[r2SCAN+rVV10] film of CaAg(010) [Cmcm] on Zr5Al3C(10-11) [P63/mcm]: ideal work of separation = 1.87 J/m^2, shortest nearest-neighbor distance across the interface = 2.50 Å, Φ(film) − Φ(substrate) = -0.696 eV
[r2SCAN+rVV10] film of Ag(110) [Fm-3m] on ThCl4(101) [I41/amd] (remark: this method failed a lab check: work of separation): ideal work of separation = 0.397 J/m^2
[r2SCAN+rVV10] film of ZnCr2O4(100) [Fd-3m] on ZnGa2O4(100) [Fd-3m]: ideal work of separation = 5.44 J/m^2, shortest nearest-neighbor distance across the interface = 1.98 Å, potential step due to the interface dipole = -0.608 eV
[r2SCAN+rVV10] Co(0001) deposited on rhombohedral trifluoride-type AlF3(11−20) (remark: this method failed a lab check: a work of adhesion's change between two substrates): ideal work of separation = 0.290 J/m^2, W_adh (upper limit 2 × metal surface energy) = 0.286 J/m^2, contact angle (CA) = 153 deg
[r2SCAN+rVV10] film of HfW2(110) [Fd-3m] on TiN(100) [Fm-3m]: ideal work of separation = 3.14 J/m^2, shortest nearest-neighbor distance across the interface = 2.09 Å, Φ(film) − Φ(substrate) = 1.40 eV
[r2SCAN+rVV10] film of LiI(100) [Fm-3m] on NbBO4(110) [I41/amd]: ideal work of separation = 0.371 J/m^2, shortest nearest-neighbor distance across the interface = 2.00 Å, potential step due to the interface dipole = -0.124 eV
[r2SCAN+rVV10] film of PbTiO3(100) [Pm-3m] on AlP(100) [F-43m]: ideal work of separation = 1.96 J/m^2, shortest nearest-neighbor distance across the interface = 1.84 Å, potential step due to the interface dipole = -1.30 eV
[r2SCAN+rVV10] film of Sm(0001) [P63/mmc] on Pd2Si(0001) [P-62m]: ideal work of separation = 3.52 J/m^2, shortest nearest-neighbor distance across the interface = 2.93 Å, Φ(film) − Φ(substrate) = -1.22 eV